Calculated properties

GaAl₂In₃P₃As₃ (0 1 0) surface (space group Cm, no. 8), d_slab = 18.4 Å; DFT (LDA) (remark: doubtful: it includes the strain energy of another functional's geometry); E_surf: 0.85 J/m2
Y₂ClF (112̄0) surface (space group R3m, no. 160), d_slab = 7.4 Å; DFT-PBE; E_surf: 0.55 J/m2
SnS (0 1 0) surface (space group Pnma, no. 62), d_slab = 6.0 Å; DFT (LDA); E_surf: 0.65 J/m2
Sc₄YN₅ (1 0 0) surface (space group C2/m, no. 12), d_slab = 4.7 Å; MACE-MPA-0 (machine-learned potential); E_surf: 2.58 J/m2
CoNiSi2 (space group Pmm2), (110) surface, 4.3 Å film; SevenNet-0 (machine-learned potential); E_surf: 1.12 J/m2
AlKF₄ (1 0 0) surface (space group I4̄m2, no. 119), d_slab = 18.3 Å; r²SCAN+rVV10; E_surf: 0.30 J/m2
AlGa₂P₂As (0 1 0) surface (space group Imm2, no. 44), d_slab = 7.8 Å; DFT-r2SCAN (remark: doubtful: it includes the strain energy of another functional's geometry); E_surf: 0.88 J/m2
Pb₃C₂Ge (112̄0) surface (space group P3m1, no. 156), d_slab = 4.0 Å; DFT-PBE; E_surf: 0.48 J/m2